Computed values

OH-terminated α-cristobalite SiO<sub>2</sub>(101) bearing 4.9 single Si–OH groups per square nanometer, N atom (in C7H14HfN3; bonded to 2 H, N and Hf) of the adsorbed product of the step O-Hf(C5H5)(NMe2)2* + N2H4 → O-Hf(C5H5)(NMe2)(NHNH2)* + HNMe2 (earlier: HfCp(NMe2)3 binds at O-H and loses NMe2 as HNMe2), adsorbed at an areal density of 0.61/nm² / r2SCAN+rVV10 (remark: the product may have lower forms) / shortest bond length N-H: 1.01 Å / longest bond length N-H: 1.02 Å / bond length N-N: 1.44 Å / bond length N-Hf: 2.31 Å / height above the adsorbate-free surface's top heavy atom: 2.5 Å
Si<sub>3</sub>H<sub>8</sub>* dissociation to SiH<sub>3</sub>SiHSiH<sub>3</sub>* and H* on the Co/Si-terminated CoSi(100) surface at a preadsorbed CH<sub>2</sub>CHCH<sub>2</sub> coverage of 3.4 nm⁻², cell cross-section 1.17 nm^2 / optB88-vdW//rev-vdW-DF2 (remark: the same calculation in rev-vdW-DF2 missed its lab check on clean surfaces' barriers; the layer rearranges into a higher form than its reference, and a lower one may exist) / reverse activation barrier from the separately adsorbed products: 0.28 eV / energy of the transition state relative to the gas-phase reactant: -0.98 eV
(111) surface of germanium with every outermost atom terminated by a single hydrogen atom, etch step (*Ge)GeHF2 + HF(g) + H2O(g) → *GeH + GeHF3(g) + H2O(g) (HF breaking the last Ge-Ge back bond, with H2O as the proton's relay), supercell cross-section 1.25 nm² / HSE06-D3(BJ)//r2SCAN+rVV10 with a ωB97M-V cluster correction (remark: not checked against measurements) / co-adsorption energy of both molecules before reaction (negative if bound): -0.86 eV / reaction energy (from the separated reactants to the separated products): 0.10 eV / reaction energy (from the separated reactants to the adsorbed products, before desorption): -0.31 eV / desorption energy of both gaseous products: 0.42 eV
a single Bi adatom at an A step (with a square microfacet) of Ir(111) / RPBE / energy at the step's foot relative to the terrace: -0.860 eV
substitutional Bi at the Σ5(310)[001] symmetric tilt grain boundary in fcc Cu, GB doped with 1 Bi per 0.20 nm², tension along z (GB normal) at 0 K, ε<sub>xx</sub> = ε<sub>yy</sub> = 0, 40-site bicrystal, min. width 3.6 Å, inter-GB distance 12 Å, ε<sub>zz</sub> referred to the undoped bicrystal length, σ<sub>zz</sub> > 0 for tension / RPBE (remark: not fully relaxed) / normal stress (at 24% strain): 6.2 GPa / normal stress (at 27% strain): 6.3 GPa
reaction Al(C2H5)2(EtCp)* → Al(C2H5)2* + (EtCp)* on Al-terminated Ni2Al3(10-11) / RPBE//rev-vdW-DF2 (remark: an adsorbate's ring lies on the surface, and has nearly left its metal; the top lies below the separated reactants or products) / activation barrier from the adsorbed reactant: -0.01 eV
amorphous Ga-Zn-O with Ga:Zn = 5:1, O atom (bonded to 3 Ga; 2.99 Å from the defect) at an O vacancy (charge 0; the missing O was bonded to 3 Ga; nearest metals Ga at 1.5 Å, Ga at 1.5 Å, Ga at 2.0 Å, Ga at 3.2 Å and Zn at 3.3 Å) / LAK on r2SCAN geometries (remark: such values missed their lab check; a learned potential made the glass) / quadrupole coupling C_Q of ¹⁷O: 4.03 MHz
N on O's site with added F near the interface of amorphous HfO2 on amorphous In2O3, 5.5 Å into the amorphous In2O3 from interface 1 / HISS (remark: one site in one model; includes a wider rearrangement of the stack; a lower state of another sort isn't counted; an unsure charge correction; its depth differs with its charge; not checked against measurements) / binding energy (positive if bound) relative to a free F atom (charge +5 before and after): 2.53 eV
baddeleyite-type HfO<sub>2</sub>, substitutional Zr on the Hf site complexed with a H interstitial, q = 0, S = 1/2, approximately C1 symmetry / DD-PBE0 on HSE06 geometries (remark: this charge is never the stable one) / net spin on all the H atoms: 0.01 electrons / net spin on all the Hf atoms: 0.21 electrons / net spin on all the O atoms: 0.30 electrons / net spin on all the Zr atoms: 0.47 electrons
H transfer from CH<sub>3</sub>CH<sub>2</sub>OH* to Me-amd* to form HMe-amd* and CH<sub>3</sub>CH<sub>2</sub>O* on Co(0001), HMe-amd: N,N'-dimethylacetamidine, Me-amd: N,N'-dimethylacetamidinate / rev-vdW-DF2 (remark: not checked against measurements) / reaction energy (each species adsorbed separately): -0.44 eV
H<sub>2</sub>O adsorbate on Ru(0001) predosed with 2.9 tmm per square nanometre, 1.02 nm² cell, tmm: trimethylenemethane / r2SCAN+rVV10//rev-vdW-DF2 (remark: the same calculation in rev-vdW-DF2 missed its lab check on clean surfaces; it binds differently on the clean surface) / change in adsorption energy from the clean surface (positive if weaker): 0.53 eV
zinc-blende GaAs (space group F-43m), substitutional Be on the Ga site complexed with an As vacancy defect, total magnetization 1 μB (charge +1) and 0 μB (charge 0), defect in a metastable atomic configuration at charges +1 and 0 / DD-r2SCAN (remark: one charge is never the lowest (negative U); other motions may carry the capture; one vibration describes it poorly; from an extrapolated curve; such barriers missed their lab check, and real ones can be far lower) / Marcus capture barrier (electron capture at charge +1): 0.09 eV
CH<sub>3</sub> adsorbed on the Mo(110) surface with 2.3 preadsorbed acetylacetonate ligands per nm², 1.75 nm² cell, acac: acetylacetonate / optB88-vdW//rev-vdW-DF2 (remark: the same calculation in rev-vdW-DF2 missed its lab check on clean surfaces; the layer has a lower arrangement that the search missed; the clean surface's cell may differ in width) / change in adsorption energy from the clean surface (positive if weaker): 0.08 eV
non-crystalline In–Ga–Zn oxide with [In]:[Ga]:[Zn] = 3:2:1, O atom (bonded to 3 In and 1 Ga; to 2 In and 1 Ga without the defect; 2.51 Å from the defect) at an O vacancy with one H 6.8 Å away (charge +1; as H on metal; the missing O was bonded to 2 In, 1 Ga and 1 Zn; the metals nearest to the vacant site are Zn at 1.9 Å, In at 1.9 Å, Ga at 2.3 Å, In at 2.5 Å and In at 3.4 Å) / HSE06 on r2SCAN geometries (remark: such values missed their lab check; a learned potential made the glass; includes a lasting rearrangement of the glass) / quadrupole coupling C_Q of ¹⁷O: 1.04 MHz
TiN (space group Fm-3m), close-packed A-type ledge, whose riser is a square microfacet, on the (111) face (titanium termination), monolayer-high step from the (113) vicinal, 4.3 Å wide terraces, unreconstructed, second-lowest-energy termination (PBEsol, μ midway between pure-element limits), nitrogen-rich by 0.33 atoms per period vs crystal and terraces, least-coordinated Ti has 3 neighbours / RPBE on rescaled PBEsol geometries (remark: the same calculation in r2SCAN+rVV10 missed its lab check; the unreconstructed terrace may be unstable against steps) / step formation energy per period (chemical potentials midway between the pure elements' limits): -432 meV / step formation energy per length (chemical potentials midway between the pure elements' limits): -142.7 meV/Å / step formation energy per period (Ti-rich, at pure Ti's chemical potential): 80 meV / step formation energy per period (N-rich, at pure N's chemical potential): -943 meV
V_As with F added near the fully strained In<sub>0.5</sub>Ga<sub>0.5</sub>As/InP(001) interface, located in In<sub>0.5</sub>Ga<sub>0.5</sub>As, interface 1 at a distance of 0.8 Å / HISS (remark: one site in one model; not checked against measurements) / binding energy (positive if bound) relative to a free F atom (charge +2 before and after): 5.56 eV / binding energy (positive if bound) relative to a free F atom (charge +1 before and after): 4.50 eV / binding energy (positive if bound) relative to a free F atom (Fermi level at the VBM of In0.5Ga0.5As): 5.29 eV / binding energy (positive if bound) relative to a free F atom (Fermi level at mid-gap of In0.5Ga0.5As): 4.88 eV
AlGaSb<sub>2</sub> (space group P-4m2), substitutional Rh on the Ga site, ordered alloy / DD-RSH-CAM (remark: a charge may not be stable) / lowest stable charge: -2 e
Br loss from SiBrN(CH<sub>3</sub>)<sub>2</sub>* to give SiN(CH<sub>3</sub>)<sub>2</sub>* and Br* on the Si-terminated (210) facet of HfSi (axis convention b < c < a) / harmonic transition-state theory on RPBE//rev-vdW-DF2 / log10 of the forward rate constant in s⁻¹ (200 °C): 12.1 / log10 of the forward rate constant in s⁻¹ (300 °C): 12.2 / log10 of the forward rate constant in s⁻¹ (400 °C): 12.3 / log10 of the backward rate constant in s⁻¹ (300 °C, per site at unit coverages): 8.8
atomic Cl adsorbed on Si-terminated CoSi2(111) precovered with 3.4 (EtCp) per nm², cell cross-section 1.49 nm^2 / rev-vdW-DF2 (remark: the layer rearranges into a lower form than its reference) / shortest bond from adsorbate Cl to surface Si: 2.18 Å
amorphous In-Zn-O with In:Zn = 1:5, Zn atom (bonded to 4 O; 3.02 Å from the defect) at interstitial H (charge -1; as a hydroxyl; nearest metals Zn at 2.4 Å, Zn at 2.6 Å, Zn at 2.7 Å, Zn at 2.9 Å and Zn at 3.0 Å) / r²SCAN (remark: not checked against measurements; a learned potential made the glass; it may ionize in a larger cell; metals trap two of the electrons, and in HSE06 such forms are almost never as stable as charge +1; without the cell's charged background, about 0.2 eV higher per unit of positive charge; with the core hole its sign may differ) / initial-state Zn 1s binding-energy shift (relative to its element's mean in the defect-free film): -0.07 eV / initial-state Zn 1s binding-energy shift (relative to the same atom without the defect): 0.04 eV
monoclinic ZrO<sub>2</sub> (space group P2<sub>1</sub>/c), substitutional Ni on the Zr site, charge +1, spin 1/2, about C1 symmetry, nucleus: Zr with 7 O at 2.04 to 2.42 Å, 2.42 Å from the atom with the most spin / HSE (remark: a lower, rearranged state exists) / net spin on the atom (in its Voronoi cell): -0.009 electrons / net s spin on the atom (in its PAW sphere): -0.001 electrons / net p spin on the atom (in its PAW sphere): -0.001 electrons / net d spin on the atom (in its PAW sphere): -0.006 electrons
the reaction Si2H6* + I* → SiH3SiH2* + HI* on Mo/Si-terminated tetragonal MoSi2(110) / harmonic transition-state theory on optB88-vdW//rev-vdW-DF2 (remark: the same calculation in rev-vdW-DF2 missed its lab check on barriers; an adsorbate has partly split) / log10 of the forward rate constant in s⁻¹ (200 °C, per site at unit coverages): 1.4 / log10 of the forward rate constant in s⁻¹ (300 °C, per site at unit coverages): 3.4 / log10 of the forward rate constant in s⁻¹ (400 °C, per site at unit coverages): 4.8 / log10 of the backward rate constant in s⁻¹ (300 °C, per site at unit coverages): 11.4
AlN(0001) with 75% F coverage relative to the top-layer Al sites, O atom (bonded to H and C, and to Al of the surface; donating an H bond to F) of intact adsorbed acetylacetone (enol), adsorbed at an areal density of 1.00/nm² / PBEsol ΔSCF on r2SCAN+rVV10 geometries (remark: not checked against measurements; the slab has an unscreened polarization field; a bond of the surface opens) / core-level O 1s binding-energy shift (relative to O bonded to H and C in gaseous Hacac): 1.74 eV
SiCl3I adsorbed on Si/Ti-terminated Ti5Si3(0001) / detailed balance with unit sticking on r2SCAN+rVV10//rev-vdW-DF2 (remark: the same calculation in rev-vdW-DF2 missed its lab check on binding energies; run without spin, with rev-vdW-DF2's change with spin added; the program warned about an electronic state) / log10 of the desorption rate constant in s⁻¹ (200 °C): -9.9 / log10 of the desorption rate constant in s⁻¹ (300 °C): -5.3 / log10 of the desorption rate constant in s⁻¹ (400 °C): -2.1